Computed values

At the DFT (r2SCAN) level, an interstitial Fe atom (Feᵢ) in α-aluminium oxide (net spin 1 μB at charge +3 and 0 μB at charge +2) (remark: the spin is unsure; a lower electronic state was found; such barriers missed their lab check, and real ones can be far lower) shows a classical hole capture barrier at charge +2 from the configuration coordinate diagram of 0.02 eV and a Marcus barrier height for hole trapping at the defect with charge +2 of 0.02 eV.
According to harmonic transition-state theory on r²SCAN+rVV10//rev-vdW-DF2, the reaction Rh(EtCp)(cod)* → Rh(cyclo[C(CHCH3)CHCHCHCH])(cod)* + H* on Rh(111) precovered with 7.6 O per nm² (1.57 nm² cell, cod: 1,5-cyclooctadiene) (remark: the same calculation in rev-vdW-DF2 missed its lab check on clean surfaces' barriers; the layer has a lower arrangement that the search missed; the layer rearranges into a higher form than its reference, and a lower one may exist; the search may have missed a lower arrangement of the layer; any barrier to entering the layer is left out; the slab's lower magnetic state isn't used; may be too fast, as any rise to the separated fragments isn't counted) has a log10 of the unblocked reaction probability per gas-surface encounter at 300 °C (no blocking by the layer) of 0.0.
At the r²SCAN ΔSCF level, the Te–vacancy complex (Te_P–V_P) in cubic gallium(III) phosphide (charge +2, atom: Te with 4 Ga at 2.63 to 2.82 Å, part of the defect) (remark: such values missed their lab check, which had only other elements; one k-point can split like atoms by about 0.3 eV) shows a Te 3d core-level shift with respect to Te_P in the +1 charge state of 0.12 eV, an initial-state Te 3d binding-energy shift with respect to the Te_P defect with charge +1 of 0.21 eV and a final-state contribution to the Te 3d core-level shift relative to Te on the P site in charge state +1 of -0.09 eV.
According to ωB97M-V/SMD//B3LYP-D4, the second transition state in the aqueous cleavage of the Si-Si bond of Si(OH)3-SiH2PH2 (a cluster model of phosphorus-doped silicon) by water (3 further explicit waters, in pure water, associative path; at this point: Si-Si breaks and H transfer) has a Si-Si Wiberg bond order (bond to the leaving group) of 0.31, an IAO charge on the central Si atom of 1.82 e and an IAO atomic charge on the departing Si atom of -0.15 e.
At the HSE06 on r²SCAN geometries level, a Zn atom (bonded to 4 O; 3.68 Å from the defect) at interstitial H (charge -1; as H on metal; nearest metals Zn at 1.6 Å, Zn at 1.8 Å, Zn at 2.2 Å, Zn at 3.3 Å and Zn at 3.3 Å) in amorphous ternary oxide containing indium and zinc in a mole ratio of 1 to 5 (remark: such values missed their lab check; a learned potential made the glass; usually not the lowest form at this charge; includes a lasting rearrangement of the glass) shows a C_Q (e²qQ/h) of ⁶⁷Zn of 24.5 MHz.
According to r²SCAN+rVV10 + harmonic transition-state theory on rescaled rev-vdW-DF2 geometries and vibrations, indiffusion of atomic fluorine at the cobalt/silicon-terminated CoSi₂(110) surface (the most weakly bound atom of an adsorbed layer of 9.9 F atoms/nm² (8 per cell), with the others left on the surface, from its most stable site up to 2.15 Å deep to that 2.15 to 4.3 Å deep) (remark: not checked against measurements; the shallow and deep sites lie at nearly one depth; the layer reconstructs the surface, and other reconstructions may be lower) has a log10 k (k in s⁻¹) at 200 °C of 6.2, a log10 k (k in s⁻¹) at 300 °C of 7.4 and a log10 k (k in s⁻¹) at 400 °C of 8.2.
At the PBEsol on r²SCAN geometries level, Ca migration by the vacancy mechanism in TiB2 (P6/mmm) (on Ti's site, paired with a vacancy of Ti) (remark: the same calculation in r2SCAN missed its lab check; may not be converged with the cell's size) shows an extrinsic diffusion activation energy (fixed vacancy concentration) of 6.20 eV.
According to LAK on r²SCAN geometries, an O atom (bonded to 1 Ga and 3 Zn; 3.88 Å from the defect) at an O vacancy holding two H (charge +2; as one H on metal and a hydroxyl; the missing O was bonded to 2 Ga and 1 Zn; nearest metals Ga at 1.9 Å, Ga at 1.9 Å, Ga at 2.9 Å, Zn at 3.0 Å and Zn at 3.3 Å) in amorphous Ga-Zn oxide (Ga:Zn = 1:2) (remark: such values missed their lab check; a learned potential made the glass) has an oxygen-17 quadrupolar coupling C_Q of 2.04 MHz.
At the r²SCAN+rVV10 level, F adatom on clean wz-ZnO(101̄0), single-adatom limit (remark: this method missed its lab check on barriers; may depend on the cell and k-mesh) shows an adatom migration barrier for hopping in the most favourable direction of 0.398 eV and a second-lowest directional hopping barrier for surface diffusion of 1.733 eV.
At the r²SCAN+rVV10 level, a surface Pd atom (bonded to 9 Pd, and to Mg of the adsorbate; level with the adsorbate-free surface's top heavy atom; one of 3 alike) beside reacted MgCp2 (split into C5H5Mg (on Pd) and C5H5 (on Pd)) on clean Pd(111) (coverage 0.95 per nm²) (remark: other products may be lower) shows a minimum bond distance r_min(Pd–Pd) of 2.72 Å, a maximum bond distance r_max(Pd–Pd) of 2.80 Å and an interatomic distance of the Pd-Mg bond (substrate to adsorbate) of 2.62 Å.
At the rev-vdW-DF2//r²SCAN+rVV10 level, the removal of one surface atom as CI4(g) on 4H-SiC(0001) with a full H monolayer on the surface Si atoms, after 6.1 nm⁻² of the H have been replaced by I (0.98 nm² cell) (remark: not checked against measurements; an upper bound; on the hexagonally stacked one of this polytype's two terraces) shows a removal energy at the easiest site found, with any ligands taken from the surface of 11.71 eV.
According to hybrid DFT (HSE06), W on Ga's site in zinc-blende GaAs (F-43m) (charge 0, spin 1/2, about D2d symmetry, nucleus: Ga with 4 As at 2.45 to 2.47 Å, 4.02 Å from the atom with the most spin, mean of 8 alike) (remark: the ground state is unsure) has a spin density integrated over the atom's Voronoi cell of 0.004 electrons, a s-projected spin magnetization within the atom's PAW sphere of 0.001 electrons and a p contribution to the site's PAW-sphere spin magnetisation of 0.003 electrons.
At the r²SCAN+rVV10 on r²SCAN geometries level, an excess Rh atom in non-crystalline GeO₂ (mean over cells' lowest sites) (remark: not checked against measurements; a learned potential made the glass) shows a (3+/2+) level relative to the valence band maximum of 0.29 eV, a (2+/+) level relative to the valence band maximum of 1.43 eV, a (+/0) level relative to the valence band maximum of 2.48 eV and a (0/-) level relative to the valence band maximum of 3.39 eV.
According to CCSD(T)//ωB97X-D3(BJ), the gas-phase dissociative ionization e⁻ + Ir(NMe2)2 → Ir(NMe2)⁺ + NMe2 + 2 e⁻ (remark: not checked against measurements; a ground state's spin is unsure; spin-contaminated) has a thermodynamic threshold (T = 0 K) of 10.80 eV.
According to PBEsol ΔSCF on HSE06 geometries, an O atom (bonded to 1 H at 0.97 Å, 2 In at 2.30 to 2.32 Å and 1 Hf at 2.50 Å; bonded to the added H; 0.3 Å into the amorphous HfO2 from the interface) at interstitial H (charge +1; at the interface) in a stack of HfO₂ on the In-terminated (001) face of InP (remark: atoms' shifts narrowly missed their lab check; one small model of the interface) has a defect-induced shift in the O 1s binding energy of the same atom of 2.00 eV, an O 1s binding-energy shift excluding final-state screening, vs. the same atom with no defect of 1.37 eV and a final-state (screening) contribution to the O 1s binding energy shift relative to the same atom in the defect-free structure of 0.63 eV.
At the PBEsol on HSE06 geometries level, C on O's site next to Fe on Ga's site in β-Ga2O3 (C2/m) (charge +1, spin 2, on the Ga site with 6 O at a mean 2.00 Å and the O site with 3 Ga at a mean 1.87 Å, about Cs symmetry, nucleus: Ga with 3 O at 1.83 to 1.90 Å and 1 C at 1.99 Å, 3.32 Å from the atom with the most spin, mean of 2 alike) (remark: may be spin-contaminated) shows a ⁶⁹Ga nuclear quadrupole coupling eQV_zz/h of -28.0 MHz and a spin density integrated over the atom's Voronoi cell of 0.009 electrons.